Computed values

1. Ca2 O6 Pd1 Ti1 (space group P2_1/c): DFT-r2SCAN (remark: without LO-TO splitting) highest-frequency Γ mode without LO–TO splitting 777 cm-1
2. ZrTi2H3 (space group R-3m): DFT-r2SCAN maximum phonon frequency ω_max at the Gamma point (no NAC) 1459 cm-1, lowest optical phonon frequency 135 cm-1, frequency of H vibrating in phase with its periodic images 1252 cm-1
3. Ga1 Mg1 (space group P4/mmm): DFT-r2SCAN formation energy -0.13 eV atom⁻¹ [expt.: Ga1 Mg1 (I41/a): formation enthalpy = -21.07 kJ/mol (derived from measured fusion and liquid mixing enthalpies, fusion and mixing calorimetry)]
4. B1 Cd1 F1 O2 (space group Cmc2_1): DFT-r2SCAN V/N 13.3 Å^3/atom
5. Ca2 Cd1 Pd2 (space group Immm): DFT-r2SCAN mean interband contribution to Im ε between 800 and 2500 nm 21.3, volume-normalized absorption cross-section of a small spherical particle in water, averaged over λ = 700–1350 nm 7.5 μm² per μm³, volume-normalized absorption cross-section of a small spherical particle in water, averaged over λ = 400–700 nm 30.3 μm² per μm³
6. Al1 Na1 O4 Si1 (space group P1): r²SCAN+rVV10 density 2.46 g/cc, energy relative to competing phases 24 meV atom⁻¹ [expt.: Al1 Na1 O4 Si1 (nepheline, hexagonal, P63): density = 2.62 g/cm³ (294 K)]
7. Cu2 P5 Si3 (space group I-4m2): DFT-r2SCAN V/N 17.8 Å^3/atom
8. Ag3 Ba2 Cd1 (space group Imm2): DFT-PBEsol temperature coefficient of the phonon-limited resistivity at 300 K 0.34 % per K
9. BiMg2GaTe2 (space group P63/mmc): rev-vdW-DF2 V/N 34.7 Å^3/atom
10. Al1 Be2 Pd2 Sc1 (space group Cmmm): r²SCAN with the coupling to phonons γ (r2SCAN) 14.33 mJ/(mol K²)
11. K2VMo5S6 (space group Pm): DFT-PBE magnetic moment per atom 0.00 μB per atom
12. Cd1 Cs1 Lu1 Se3 (space group Cmcm): r²SCAN with independent particles and HSE06's gap high-frequency dielectric constant ε_∞ in the independent-particle approximation 5.28, V_d 12.1, variation of the optical absorption onset with polarisation 0.18 eV, photovoltaic efficiency limit for an absorber thickness of 500 nm 3.1 %, α(589 nm) 0.00 per μm